First-principles data

- amorphous SiO₂ with 4.1 OH per 100 Å² of surface, reaction O-H* + HfCl4 → O-HfCl3* + HCl at a full inhibitor layer of dichlorodimethylsilane (bound by SiMe2Cl2 + H* → SiC2H6Cl* + HCl; 2.8 per nm²), 1.45 nm² surface unit cell, gas-phase pressure of 10 Pa: transition-state theory on ωB97M-V//r2SCAN+rVV10 (remark: not checked against measurements; one patch of a glass that a learned potential made; the slab has a lower form; with estimated vibrations) log10(r_net / s⁻¹) per site at 150 °C, competing reactions neglected -2.1, log10(r_net / s⁻¹) per site at 250 °C, competing reactions neglected -1.8, log10(r_net / s⁻¹) per site at 350 °C, competing reactions neglected -1.7
- B-tantalum(V) oxide, Mg incorporated on the Ta sublattice: r2SCAN (remark: this charge state isn't settled) nearest-neighbor Mg-O distance (charge state -3) 1.96 angstrom, Mg off-site displacement, q = -3 0.07 angstrom
- clean Ir(111), C atom (bonded to 3 H and Ga; C-Ga 2.00 Å) of intact adsorbed GaMe3, surface coverage 0.98 nm⁻²: PBEsol ΔSCF on r2SCAN+rVV10 geometries (remark: its lab check passed, but had no case like this; at best metastable, as a reacted form is lower) BE(C 1s) relative to the Fermi edge with single-line experimental calibration 283.21 eV
- amorphous multicomponent oxide with In, Ga and Zn cations in a mole ratio of 1:3:2, In atom (neighbours O at 2.08, 2.12, 2.13, 2.16 and 2.28 Å; nearest metal Ga at 3.09 Å; 2.58 Å from the defect) at interstitial H (charge +1; as a hydroxyl; nearest metals Ga at 2.4 Å, Zn at 2.6 Å, In at 2.6 Å, Ga at 2.7 Å and Zn at 2.9 Å): r2SCAN (remark: such values missed their lab check, which had only other elements; a learned potential made the glass) C_Q(¹¹⁵In) 291 MHz, quadrupolar asymmetry parameter η_Q 0.12
- gas-phase dissociation SiH2(vinyl)⁺ → SiH2⁺ + C2H3: ωB97M-V//ωB97X-D3(BJ) (remark: not checked against measurements) E_diss at 0 K 5.11 eV
- RhAl (rhodium aluminide) (Pm3̄m), ruthenium atoms randomly occupying rhodium lattice sites, 6.1 defects per 100 lattice sites, i.e. 12% of the Rh sublattice: PBEsol typical nearest-neighbour Ru–Ru separation 3.40 angstrom, typical shortest Ru–Rh distance for each Ru atom 2.98 angstrom, typical shortest Ru–Al distance for each Ru atom 2.54 angstrom, typical nearest-neighbour Rh–Rh separation 2.96 angstrom, typical shortest Rh–Al distance for each Rh atom 2.56 angstrom, typical nearest-neighbour Al–Al separation 2.95 angstrom
- surface-bound CH₃ on the mixed Co/Si-terminated (110) plane of CoSi₂, 1.21 nm² surface supercell: optB88-vdW//rev-vdW-DF2 (remark: not checked against measurements; a forced packing, past saturation) average adsorption energy per adsorbate at a coverage of 13.2 nm⁻² (negative if bound) -1.28 eV
- polar orthorhombic (Pca21) HfO₂ with 12.5% Ce on the cation sites, the dopants filling adjacent cation planes in turn, normal to the b axis, no external stress, supercell composition Hf₂₈Ce₄O₆₄: HSE06 (remark: not checked against measurements) mean electronic dielectric constant 4.57
- gaseous BH(NEt2), name: (diethylamido)hydridoboron: ωB97X-D3(BJ) zero-point energy E_ZP 4.133 eV
- cubic BAs (F-43m), interstitial H, charge -1: HSE06 (remark: from a small supercell, whose images affect the defect strongly) H–As distance (4th to 6th nearest As atoms) 2.49 angstrom, radial spring constant between hydrogen and the 4th to 6th closest arsenic atoms 0.7 eV/Å²
- amorphous Ga₂O₃, O atom (neighbours Ga at 1.82 Å (which has 5 O), Ga at 1.84 Å (4 O), Ga at 1.89 Å (4 O); 3.07 Å from the defect) at an O vacancy (charge +2; the missing O was bonded to 3 Ga; nearest metals Ga at 2.2 Å, Ga at 2.4 Å, Ga at 2.7 Å, Ga at 3.4 Å and Ga at 3.5 Å): r2SCAN ΔSCF (remark: not checked against measurements; a learned potential made the glass; without the cell's charged background, about 0.2 eV higher per unit of positive charge) O 1s chemical shift in binding energy, referenced to the average of all O sites in the defect-free film 0.37 eV
- dissociative electron attachment to gas-phase Te(CF₃) giving Te⁻ + CF₃: ωB97M-V//ωB97X-D3(BJ) (remark: not checked against measurements) thermodynamic threshold energy at 0 K 0.30 eV
- gas-phase dissociation benzotriazole → C6H4N3 (SMILES c1ccc2c(c1)[N]N=N2) + H: PBE0-D3(BJ)//ωB97X-D3(BJ) (remark: not checked against measurements) bond dissociation energy at 0 K 4.42 eV
- amorphous InGaZnO4 of low density (5.24 g/cm³), In atom (with a share of the trapped electrons; neighbours O at 2.12, 2.29 and 2.41 Å; nearest metal Ga at 3.07 Å; 4.04 Å from the defect) at interstitial H (charge -1; as a hydroxyl; nearest metals Ga at 2.4 Å, Zn at 2.5 Å, Ga at 3.1 Å, Ga at 3.6 Å and Zn at 3.6 Å): r2SCAN ΔSCF (remark: not checked against measurements; a learned potential made the glass; it may ionize in a larger cell; metals trap two of the electrons, and in HSE06 such forms are almost never as stable as charge +1; includes a lasting rearrangement of the glass; without the cell's charged background, about 0.2 eV higher per unit of positive charge) In 3d chemical shift in binding energy, referenced to the average of all In sites in the defect-free film -0.64 eV
- SiCl₃F_ads → SiCl₂F_ads + Cl_ads on silicon-terminated tetragonal WSi₂(112): rev-vdW-DF2 (remark: not checked against measurements) energy change of the surface reaction, each species adsorbed on its own -1.40 eV
- fcc nickel, H at an interstitial site, in the lowest-lying minimum on its diffusion path: RPBE (remark: this method missed its lab check) relaxation volume 2.2 Å3